First-principles data

Crystal & Space group & System & Theory & Remark & Result \\
\hline
transition state of the gas-phase protolysis MoCp2Cl2 + N2H4 → Mo(NH2NH)CpCl2 + CpH & - & reaction path with spin multiplicity 3, step 1 of 2 & ωB97X-D3(BJ) & - & H-C internuclear distance for the bond formed in going from reactants to products 1.99 Å; bond order (Mayer) of the H–C bond formed on going from reactants to products 0.15 \\
otherwise H-saturated Si(110) surface & - & band of the antisymmetric C-H stretch of CH3 bonded to Si (2 modes per cell) at the reacting site after the step SiH3CH3(g) → SiH3* + CH3* (at two bonded surface atoms (bare Si and bare Si)), slab model with a cell area of 1.3 nm² & PBEsol & not checked against measurements; the product may have lower forms & IR intensity per cell with the field normal to the surface 0.0 km/mol \\
α-quartz GeO2 & P3121 & Hf on Ge's site, charge +1, spin 1/2, about C1 symmetry, nucleus: Ge with 4 O at 1.72 to 1.74 Å, 4.33 Å from the atom with the most spin & DD-PBE0 on HSE06 geometries & - & spin density integrated over the atom's Voronoi cell 0.000 electrons \\
aqueous cleavage of the Ge-Ge bond of Ge(OGeH3)3-GeH3 (a cluster model of germanium under its native oxide) by F⁻ & - & 3 additional explicit H₂O, etchant at 1 mol L⁻¹, associative reaction path & ωB97M-V/SMD//B3LYP-D4 & this method missed its lab check; no saddle was found, so a constrained structure stands in for it & electronic energy of the second transition state (Ge–Ge bond breaking) with respect to the isolated reactants 57.8 kJ mol⁻¹ \\